Calculated properties

We ran MACE-MPA-0 (machine-learned potential) on orthorhombic MoIrCo2 (Amm2) and found that its elastic-constant Debye temperature TD is 455.0 K. We ran SevenNet-l3i5 (machine-learned potential) on orthorhombic Mg2La3Ga (Cmmm) and found that its elastic-constant Debye temperature TD is 147.0 K.